According to GGA-PBEsol, a neutral Y vacancy defect in Y2LuAlO6 (R-3) (30-atom cell) (remark: doubtful: the moment doesn't fit the electron count, so bands are partly filled on this k-mesh) has a total magnetic moment per cell of 1.907 μB and a max. atomic spin moment m_s of 0.434 μB.
At the GGA-PBEsol level, a substitutional Fe impurity at the vanadium site in SrV2O5 (Pmmn) (1 in 8) (remark: doubtful: it relaxed to a cell whose proportions differ from the given one's by over 8%) shows a total magnetic moment per cell of 3.132 μB and a max. atomic spin moment m_s of 3.340 μB.
According to DFT-LDA, Au substituting for Si in Bi2Si3O9 (P63/m) (1 in 6) has a total magnetic moment per cell of 1 μB and a max. atomic spin moment m_s of 0.259 μB.
At the TASK level, a neutral Na vacancy in Na2Li2HfO4 (C2/m) (27-atom cell) shows a total magnetic moment per cell of 1 μB and a max. atomic spin moment m_s of 0.284 μB.
According to DD-RSH-CAM, a substitutional Bi impurity at the Te site (site 1 of 3) in ordered Hg0.2Zn0.8Te (I-4m2) (1 in 25) (remark: doubtful) has a total magnetic moment per cell of 1 μB.
According to TASK, a substitutional Mg impurity at the Si site (site 2 of 4) in silicon dioxide (P1) (1 in 8) has a total magnetic moment per cell of 2 μB, a max. atomic spin moment m_s of 0.641 μB and a median of the energy distribution of optical transitions of 2.814 eV.
At the BLYP level, a substitutional Bi impurity at the Te site in AgHg2InTe4 (I-42m) (1 in 16) (remark: doubtful) shows a total magnetic moment per cell of 0.003 μB and a max. atomic spin moment m_s of 0.000 μB.
At the DFT-LDA level, a neutral As vacancy (site 1 of 4) in InGaAs2 (R3) (32-atom cell) (remark: doubtful) shows a total magnetic moment per cell of 0.001 μB and a max. atomic spin moment m_s of 0.000 μB.
At the r2SCAN+rVV10 level, a neutral Mo vacancy (next to 6 Te) in WMo3S4Te4 (P-6m2) (48-atom cell) (remark: doubtful) shows a total magnetic moment per cell of 0.136 μB and a max. atomic spin moment m_s of 0.037 μB.
According to vdW-DF-cx, O substituting for N in KCN (Pmmn) (1 in 8) has a total magnetic moment per cell of 1 μB and a max. atomic spin moment m_s of 0.276 μB.
According to r²SCAN, a substitutional Ti impurity at the Ga site in VGaO3 (P63/mmc) (1 in 8) has a total magnetic moment per cell of 17 μB and a max. atomic spin moment m_s of 1.838 μB.
At the r²SCAN level, a substitutional Sb impurity at the S site (site 1 of 3) in hexagonal gallium sesquisulfide (P61) (1 in 18) (remark: doubtful: the moment doesn't fit the electron count, so bands are partly filled on this k-mesh) shows a total magnetic moment per cell of 0.875 μB and a max. atomic spin moment m_s of 0.241 μB.
At the GGA-PBEsol level, a neutral Fe vacancy defect (site 3 of 3) in Li4NbFe3O12 (P2) (40-atom cell) (remark: not the ground state) shows a total magnetic moment per cell of 10 μB and a max. atomic spin moment m_s of 2.096 μB.
According to MS-PBEl, a substitutional Dy impurity at the Y site in yttrium orthovanadate (I41/amd) (1 in 6) has a total magnetic moment per cell of 5 μB and a max. atomic spin moment m_s of 4.826 μB.
At the r2SCAN+D3(BJ)-ATM level, a substitutional Sc impurity at the vanadium site (4-fold site) in β-vanadium(V) oxide (1 in 8) shows a total magnetic moment per cell of 2 μB and a max. atomic spin moment m_s of 0.529 μB.
At the r2SCAN+D3(BJ)-ATM level, Hg substituting for Al in BiAlO3 (P4mm) (1 in 8) (remark: doubtful: the moment doesn't fit the electron count, so bands are partly filled on this k-mesh) shows a total magnetic moment per cell of 0.630 μB and a max. atomic spin moment m_s of 0.058 μB.
According to GGA-PBEsol, a neutral Bi vacancy defect (12-fold site) in Ba5Bi2O2 (P4/mmm) (36-atom cell) (remark: doubtful) has a total magnetic moment per cell of 0.499 μB and a max. atomic spin moment m_s of 0.007 μB.
According to GGA-PBEsol, a neutral Bi vacancy defect in CsNa2Bi (R-3m) (32-atom cell) (remark: doubtful) has a total magnetic moment per cell of 0.426 μB and a max. atomic spin moment m_s of 0.011 μB.
According to r2SCAN+D3(BJ), a substitutional Zn impurity at the Cu site in RbK3Cu2As2 (Pm) (1 in 8) (remark: doubtful) has a total magnetic moment per cell of 0.000 μB and a max. atomic spin moment m_s of 0.000 μB.
According to r²SCAN, a substitutional Cl impurity at the Mg site in magnesium acetylide (P42/mnm) (1 in 16) has a total magnetic moment per cell of 1 μB and a max. atomic spin moment m_s of 0.302 μB.
According to r²SCAN, a substitutional Cd impurity at the Sc site (site 2 of 2) in Sc2TaNbO8 (P2) (1 in 4) has a total magnetic moment per cell of 0.999 μB and a max. atomic spin moment m_s of 0.145 μB.
At the PBEsol+SOC level, a neutral Ta vacancy in ScTaO4 (P2/m) (24-atom cell) (remark: doubtful: the cell, or its vacuum, may be too small for this result) shows a total magnetic moment per cell of 2.999 μB, a max. atomic spin moment m_s of 0.765 μB and a largest absolute orbital contribution to an atom's magnetic moment of 0.002 μB.
At the vdW-DF-cx level, a substitutional Zr impurity at the Sr site in strontium tungstate (C2/c) (1 in 4) (remark: doubtful: the moment doesn't fit the electron count, so bands are partly filled on this k-mesh) shows a total magnetic moment per cell of 0.903 μB and a max. atomic spin moment m_s of 0.552 μB.
At the GGA-PBEsol level, a neutral H interstitial in K2MgCl2I2 (I4/mmm) (35-atom cell) shows a total magnetic moment per cell of 1 μB and a max. atomic spin moment m_s of 0.696 μB.